Calculations on threefold vacancy beside Sc and Al in HfO2, 4 nm on 3.7 nm of SiO2 with VASP (HSE06 single points, Freysoldt) yield a BE of 2.02 eV, a MW of 2.63 V, a base-10 logarithm of the retention time t_ret in s of 6.25 and a log₁₀(t_erase/s) of -3.79.
With PySCF (PBE0-D3 in an embedded cluster), we obtain for C2H4 on Ca in MgO(001) at −2% strain a BE of 0.326 eV.
With PySCF (PBE0-D3 in an embedded cluster), we obtain for CH4/MgO(001) (Ca site, ε = +2%) a BE of 0.153 eV.
With VASP (PBE-D3), we obtain for N2 adsorbed on NaF(001) under −1% strain a BE of 0.0794 eV.